Compound  Symmetry  Case  Method  Remark  Result
low-cristobalite SiO2(101) (single-silanol coverage: 4.9 nm⁻²)  -  band of the Si-O stretch of OH bonded to Si (mixed with the motion of the slab's own bonds; the lower in wavenumber of 2 such; one mode per cell) at the reacting site before the step Al-O-H* + Hf(NMe2)4 → Al-O-Hf(NMe2)3* + HNMe2 (earlier: AlMe3 monomer binds at O-H and loses Me as CH4, then H2O replaces the grafted group's Me with OH, releasing CH4 (twice)), 1.6 nm² supercell  GGA-PBEsol  not checked against measurements; rough, from few k-points  infrared intensity (per cell, summed over both in-plane directions) 39 km/mol
amorphous indium-gallium oxide (1:2 In:Ga)  -  Ga atom (bonded to 6 O at 1.96 to 2.33 Å), quenched structure 4, no defects  r2SCAN with semicore states  such values missed their lab check; a learned potential made the glass  quadrupole coupling C_Q of ⁷¹Ga 13.0 MHz
amorphous Ga-Zn oxide (Ga:Zn = 1:1)  -  Ga atom (bonded to 5 O at 1.86 to 1.99 Å), defect-free, quenched sample 8  LAK on r2SCAN geometries  such values missed their lab check; a learned potential made the glass  quadrupole coupling C_Q of ⁷¹Ga 11.0 MHz
monoclinic HfO2  -  Ni replacing Hf, defect charge -2, spin magnetic moment 2 μ_B  GGA-PBEsol  -  distance from Ni to O (the nearest O) 1.95 Å; stretching force constant between Ni and O (the nearest O) 5.9 eV/Å²; distance from Ni to O (the 2nd nearest O) 2.01 Å; stretching force constant between Ni and O (the 2nd nearest O) 4.3 eV/Å²; distance from Ni to O (the 3rd nearest O) 2.07 Å; stretching force constant between Ni and O (the 3rd nearest O) 1.1 eV/Å²
the reaction Ru(acac)2(CO)2* → Ru(CH3C(O)CC(CH3)O)(acac)(CO)2* + H* on Al-terminated RuAl(100) precovered with 11.2 H per nm²  -  1.61 nm² cell, acac: acetylacetonate  harmonic transition-state theory on optB88-vdW//rev-vdW-DF2  the same calculation in rev-vdW-DF2 missed its lab check on clean surfaces' barriers; the barrier may be far too high, as the path may not begin at the reactant's lowest pose; may be too fast, as any rise to the separated fragments isn't counted  log10 of the forward rate constant in s⁻¹ (200 °C) -8.4; log10 of the forward rate constant in s⁻¹ (300 °C) -4.6; log10 of the forward rate constant in s⁻¹ (400 °C) -1.9
In-Ga-Zn oxide (amorphous, 1:4:1 metal atomic ratio)  -  Ga atom (bonded to 5 O; 2.72 Å from the defect) at interstitial H (charge +1; as a hydroxyl; nearest metals Ga at 2.2 Å, Zn at 2.4 Å, Ga at 2.7 Å, In at 2.8 Å and In at 2.9 Å)  LAK on r2SCAN geometries  such values missed their lab check; a learned potential made the glass  quadrupole coupling C_Q of ⁷¹Ga 16.2 MHz
Ge(100)-(2×1) with one OH and one H on each dimer (OH all on the same side of the row) and adsorbed NO  -  coverage 0.78 × 10¹⁴ cm⁻², molecular state  r2SCAN+rVV10  at best metastable, as a reacted form is lower in r2SCAN+rVV10  net Bader charge on the adsorbate -0.04 e; vacuum level shift on adsorption -0.01 eV; magnitude of the adsorbate's Hirshfeld spin moment 0.93 μB
W at the Ir Σ3 (111)[1-10] symmetric tilt GB (fcc)  -  area per solute atom of 0.77 nm²  r²SCAN  this method missed its lab check  segregation energy from a substitutional site in bulk Ir (negative if bound) (most stable site) -0.08 eV
wurtzite-phase Al0.75Sc0.25N in which arsenic occupies 2.08% of the anion positions  -  0 GPa, one Al36Sc12N47As quasirandom supercell, spatially uniform +P to −P switching through P6_3/mmc  r²SCAN  the same calculation in r2SCAN+rVV10 missed its lab check; real films switch at far lower fields  intrinsic coercive field from the path's steepest slope (forward) 20.6 MV/cm; intrinsic coercive field from the path's steepest slope (backward) 20.1 MV/cm
an extra Br atom in amorphous Ru50Ta50  -  in one cell, at the highest saddle of the easiest endless path, with nearby atoms Ru 2.43, Ta 2.49, Ta 2.50, Ru 2.53, Ta 2.62, Ru 2.70, Ru 2.76 Å away  r²SCAN  a learned potential made the glass; no mode is imaginary here, as the unstable one also moves the host  vibrational frequency of Br in the fixed host (lowest of three modes) 118 cm⁻¹; vibrational frequency of Br in the fixed host (middle of three modes) 186 cm⁻¹; vibrational frequency of Br in the fixed host (highest of three modes) 260 cm⁻¹
single W adatom on Au(1 ML, pseudomorphic)/Ru(0001)  -  -  r2SCAN+rVV10  this method missed its lab check on metal adatoms; functionals disagree on its spin; the added element's arrangement is assumed; one such structure, met by chance  adsorption energy from the free atom, once it has entered or rearranged the surface -6.903 eV
(0001) LaF3 surface  -  ligand transfer F* + HI → I* + HF, which hands I to a top La atom (originally bonded to 9 F), surface unit cell of 1.33 nm²  r2SCAN+rVV10  other bonds change too; the saddle may be that of another motion  zero-point correction to the activation barrier (from the adsorbed state) 0.04 eV; zero-point correction to the transition-state energy (relative to the separated reactants) 0.08 eV
gas-phase reaction Mo(CH3O)2Cl2 + CH3OH → Mo(CH3O)3Cl + HCl  -  -  ωB97X-D3(BJ)  -  reaction entropy at 298 K and 1 bar -25.6 J/(mol K); zero-point contribution to the reaction enthalpy -10.9 kJ/mol
oxidation of the Ge-Ge bond in the Ge(OH)3-GeH3 cluster (a model for germanium) by H2O2 in the presence of HF in aqueous medium  -  stepwise oxidation mechanism, with 3 additional explicit waters, etchant as a preformed complex at 1 M  r2SCAN-D4/SMD//B3LYP-D4  this method missed its lab check  Gibbs energy of the reactant complex relative to the separated reactants (25 °C) 11.2 kJ/mol; Gibbs energy of the first transition state relative to the separated reactants (Ge-O forms, Ge-Ge breaks and 2 H transfers, 25 °C) 80.4 kJ/mol; Gibbs energy of the intermediate relative to the separated reactants (with the bond broken and nothing in its place, 25 °C) 52.8 kJ/mol; Gibbs energy of the second transition state relative to the separated reactants (Ge-O forms, O-O breaks and 3 H transfers, 25 °C) 88.0 kJ/mol; Gibbs energy of the product complex relative to the separated reactants (25 °C) -359.8 kJ/mol
fluorinated (-111) facet of m-HfO2 carrying 18.3 F per square nanometre  -  reaction Hf(Me2amd)* + F* + H(Me2amd)(g) → Hf(Me2amd)2* + HF(g) (Me2amd = N,N'-dimethylacetamidinate) at a top Hf atom (originally bonded to 6 F; already out on the surface, 6.3 Å from its lattice site), 1.31 nm² supercell with the surface rebuilt  RPBE//r2SCAN+rVV10  not checked against measurements; includes a rearrangement of the surface; the surface has many rebuilt forms, and lower ones may exist; the surface is metastable, as it has a lower form  reaction energy of the ligand's uptake 0.05 eV
Pca21 Hf0.5Zr0.5O2(001) capacitor with SrO-terminated SrVO3(001) electrodes under short-circuit boundary conditions  -  8 cation planes thick, ordered alloy, cubic perovskite SrVO3 strained to fit the film, abrupt single-domain model, polarization counted from cubic fluorite  PBEsol on r2SCAN+rVV10 geometries  the same calculation in r2SCAN+rVV10 missed its lab check; the electrode is strained by up to 6.8%; sensitive to spin; includes any change in the interface's bonding  change in the electron barrier on polarization switching (pointing away from the electrode minus toward it) -0.73 eV
I-terminated Si(100)-(2×1) (one I per dimer atom)  -  etch step (*Si)2(*SiI)SiI + HCl(g) → (*Si)2SiICl + *SiHI (HCl breaking the Si-Si dimer bond), 1.18 nm² supercell  transition-state theory on r2SCAN+rVV10  this method missed its lab check on barriers; includes the strain of a crowded layer  log10 of the rate of crossing the barrier in s⁻¹ (from the gas at 1 Torr, per free site, 25 °C) -37.9; log10 of the rate of crossing the barrier in s⁻¹ (from the gas at 1 Torr, per free site, 250 °C) -20.5; log10 of the rate of crossing the barrier in s⁻¹ (from the gas at 1 Torr, per free site, 600 °C) -11.2; log10 of the rate constant of crossing the barrier in s⁻¹ (from the adsorbed state, 25 °C) -32.3; log10 of the rate constant of crossing the barrier in s⁻¹ (from the adsorbed state, 250 °C) -13.7
entrance-channel complex of the gas-phase GeH(CH3)3 + Al(CH3)3 → Ge(CH3)4 + AlH(CH3)2 exchange reaction  -  spin multiplicity 1  r2SCAN-D4//ωB97X-D3(BJ)  not checked against measurements  enthalpy at 298 K relative to the separated reactants -30.8 kJ/mol
TiSi2  Fddd  free-standing 1.24 nm thick (010) film, with a the shortest axis and c the longest, 18 atomic layers, both faces Si-terminated and cut 0.72 Å above the next Ti layer, with 4.9 F atoms/nm² adsorbed in an ordered layer on the top face  r²SCAN  not checked against measurements  adsorption energy per F atom (against ½ F2, negative if bound, without zero-point energy) -4.44 eV
rutile TiO2  P42/mnm, no. 136  Mo replacing Ti, charge -1, spin 3/2, about D2h symmetry, nucleus: Ti with 6 O at 1.92 to 2.00 Å, 3.56 Å from the atom with the most spin, mean of 4 alike  DD-PBE0 on HSE06 geometries  -  net spin on the atom (in its Voronoi cell) 0.049 electrons
wurtzite ZnO with Ca on 50% of the cation sites  -  stress-free, one quasi-random Zn24Ca24O48 cell  HSE06  not checked against measurements  lattice constant a 3.599 Å; lattice constant c 5.078 Å
one Cl atom replacing one O atom in amorphous In-Ga-Zn oxide (In:Ga:Zn atomic ratio 1:3:2)  -  mean across sites  HISS  a learned potential made the glass; not checked against measurements  Fermi level, counted upwards from the conduction band minimum, at which the ion takes two electrons and parts into a neutral O vacancy and a distant ion (charge +1) -0.28 eV
water attack on the B–O bond of the [BF3–OSiH3]⁻ cluster (BSG model) in aqueous solution  -  3 further explicit waters, in pure water, an alternative to the lowest path found, dissociative path  ωB97M-V/SMD//B3LYP-D4  this method missed its lab check; rough, as a constrained structure stands in for a saddle  Gibbs energy barrier at 25 °C (largest rise from the reactants or any minimum reached first) 166.1 kJ/mol
isolated Sn adatom at a close-packed step edge of V(110)  -  -  RPBE  -  energy at the step's foot relative to the terrace -0.696 eV